Simulation summary

Calculations on monoclinic gadolinium niobate (+2% uniaxial strain along [010]) with GGA-PBEsol yield a first-shell Gd bond distance (max.) of 2.459 Å and an average Poisson strain of -0.431 %.
With GGA-PBEsol, we obtain for Gd4PtHg2Ga [Pmmm, orthorhombic] a first-shell Gd bond distance (max.) of 3.632 Å.